With vdW-DF-C09, we obtain for ordered Mg<sub>0.2</sub>Cd<sub>0.6</sub>Hg<sub>0.2</sub>O in No. 8 (remark: doubtful: it includes the strain energy of another functional's geometry) a formation energy from the elements of -1.59 eV/atom.

Calculations on Cd substituting for Ga in MnAu2Ga in Fm-3m (1 in 8) with r2SCAN+rVV10 yield a density of electronic states g(E) within roughly 0.4 eV on either side of the Fermi level of 0.343 states/eV per atom, a spin polarisation in the vicinity of the Fermi level of -22.80 %, a total spin magnetic moment of the cell of 34.01 Bohr magnetons and a highest spin magnetic moment among all atomic sites of 4.261 Bohr magnetons.

Calculations on a neutral vacant W site (site 1 of 2) in VMoW<sub>2</sub>Te<sub>8</sub> in No. 156 (36-site supercell) with r2SCAN+rVV10 yield a mean outward displacement of first-shell atoms from the defect site of -0.042 Å and a maximum host-atom displacement of 0.045 Å.

Calculations on the SnCoY(100) surface in No. 62 (7.2 Å thick layer) with hybrid DFT (HSE06) yield an IP of 4.49 eV.

Calculations on an isolated sheet of TlOCl in No. 59 (number of layers: 1) with r2SCAN+rVV10 yield a cleavage energy of 0.22 J/m^2.

With SOGGA11, we obtain for a neutral vacant Pd site (8-fold site) in Al<sub>4</sub>Pd<sub>3</sub>Y<sub>2</sub>Mg in No. 115 (40-atom supercell, referenced to the pure elements) (remark: doubtful: it includes the strain energy of another functional's geometry) a defect formation energy of 2.26 eV.

With rev-vdW-DF2, we obtain for an isolated sheet of SnZrSe<sub>4</sub> in No. 13 (number of layers: 1) a computed minimum direct band gap of 0.566 eV.

Calculations on S substituting for Te (site 1 of 2) in mitrofanovite Pt3Te4 in R-3m (1 in 16) with r2SCAN+D3(BJ)-ATM yield a density of electronic states g(E) within roughly 0.4 eV on either side of the Fermi level of 0.314 states/eV per atom.

With hybrid DFT (HSE06), we obtain for the ordered Cd<sub>0.75</sub>Zn<sub>0.25</sub>S<sub>0.75</sub>Te<sub>0.25</sub>(010) surface in No. 8 (10.3 Å thick layer) a computed minimum direct band gap of 2.460 eV.

Calculations on a Sr-on-Ca substitution in a sheet of CaHI (12.5% Sr doping) with hybrid DFT (HSE06) yield a distance between the outermost atomic planes of 5.677 Å, a doped-site bond distance d<sub>avg</sub>, averaged over the 4 nearest neighbours of 2.482 Å and an areal strain based on area per atom of 1.651 %.

Calculations on ordered Sc<sub>2</sub>Te<sub>2.75</sub>Se<sub>0.25</sub> in No. 5 with DFT-PBEsol yield a formation energy from the elements of -1.27 eV/atom.

With DFT-PBEsol, we obtain for the BiCa<sub>2</sub>Na<sub>3</sub>O<sub>6</sub>(001) surface in No. 70 (14.9 Å thick layer) a surface energy σ of 0.96 J/m^2.

With HSE12s, we obtain for the Zn<sub>2</sub>Fr<sub>2</sub>Te<sub>3</sub>(010) surface in No. 12 (11.2 Å thick layer) (remark: doubtful: the cell's symmetry or starting geometry may have kept it from a lower structure) a computed minimum direct band gap of 2.140 eV.

With DFT (r2SCAN), we obtain for a Nb-on-Zr substitution in Zr<sub>3</sub>O in No. 182 (site fraction 1/18) a substitutional energy of 0.78 eV.

Calculations on an In-on-Re substitution in a sheet of ReZrSe<sub>4</sub> (site fraction 1/6) with DFT (r2SCAN) yield a density of electronic states g(E) within roughly 0.4 eV on either side of the Fermi level of 0.405 states/eV per atom.

With DFT-PBEsol, we obtain for the Al<sub>2</sub>Cu<sub>3</sub>Au<sub>2</sub>(001) surface in No. 12 (18.9 Å thick layer) an E<sub>vac</sub> − E<sub>F</sub> of 4.38 eV.